DFT results

Q: What does DFT (LDA) give for cubic AuCdCuZn [No. 216]?
A: The E_form is -0.1 eV/atom.

Task: estimate the DFT-PBEsol result for orthorhombic AuPd2Al4 [No. 65] (remark: without LO-TO splitting).
Answer: maximum zone-center phonon frequency (no LO-TO splitting) 339 cm⁻¹